Calculated properties

Q: What does r²SCAN+U give for Mg24Ni7FeO32 in Pm-3m?
A: The bulk modulus K is 177 GPa.

Q: What does DFT-r2SCAN give for the (10-1) surface of HfTi4N6 in C2/m?
A: The electron work function is 3.21 eV.